Simulation summary

[r2SCAN] lutetium and tantalum co-doped tetragonal-phase Hf₀.₅Zr₀.₅O₂ (P42/nmc), at 3.12% and 3.12% of cation sites, respectively, zero stress, one Hf₁₅Zr₁₅LuTaO₆₄ special quasirandom structure (SQS) (remark: the same calculation in r2SCAN+rVV10 missed its lab check): total energy difference with respect to the polar Pca2_1 polymorph = 53.0 meV per formula unit